Calculated properties

crystal & symmetry & system & method & remark & minimum principal component of the elastic dipole tensor for q = 0 (positive = expansive) [eV] & intermediate eigenvalue of the elastic dipole tensor in charge state 0 (positive for lattice expansion) [eV] & maximum eigenvalue of the elastic dipole tensor P$_{ij}$ for q = 0 (positive = expansive) [eV] \\
\hline
3C-SiC & F-43m & Mg on Si's site, in its lowest form at each charge & DD-r²SCAN & not checked against measurements & 8.8 & 9.2 & 15.0 \\